{"formula": "monoclinic CoCu6Al7", "sg": "#10", "case": "-1.5% biaxial strain in the (001) plane", "xc": "r2SCAN", "longest center-to-vertex distance in the Cu coordination polyhedron [Å]": 3.093, "(001) out-of-plane strain [%]": 1.837}
{"formula": "Cu2SnTe3", "sg": "Imm2", "case": "+1% biaxial strain in the (010) plane", "xc": "r2SCAN", "longest center-to-vertex distance in the Cu coordination polyhedron [Å]": 2.596, "(010) out-of-plane strain [%]": -0.694}
{"formula": "ε1-tricopper germanide", "case": "-1% uniaxial strain along [100]", "xc": "r2SCAN", "longest center-to-vertex distance in the Cu coordination polyhedron [Å]": 2.677, "mean ε_trans [%]": 0.331}
{"formula": "monoclinic IrCu3", "sg": "#12", "case": "+2% biaxial strain in the (001) plane", "xc": "r2SCAN", "longest center-to-vertex distance in the Cu coordination polyhedron [Å]": 2.720, "(001) out-of-plane strain [%]": -2.966}
{"formula": "orthorhombic Sr4AgCu3", "sg": "#25", "case": "+0.5% uniaxial strain along [100]", "xc": "r2SCAN", "longest center-to-vertex distance in the Cu coordination polyhedron [Å]": 2.671, "mean ε_trans [%]": -0.189}
{"formula": "monoclinic Cu3AgZn2Si2Te8", "sg": "#5", "case": "-0.5% biaxial strain in the (010) plane", "xc": "r2SCAN", "longest center-to-vertex distance in the Cu coordination polyhedron [Å]": 2.575, "(010) out-of-plane strain [%]": 0.586}
{"formula": "wurtz-stannite CZGeSe", "case": "+1.6% biaxial strain in the (100) plane", "xc": "r2SCAN", "longest center-to-vertex distance in the Cu coordination polyhedron [Å]": 2.442, "(100) out-of-plane strain [%]": -1.269}
{"formula": "orthorhombic Cu2CoI4", "sg": "#42", "case": "+2.25% biaxial strain in the (001) plane", "xc": "r2SCAN", "longest center-to-vertex distance in the Cu coordination polyhedron [Å]": 2.623, "(001) out-of-plane strain [%]": -2.599}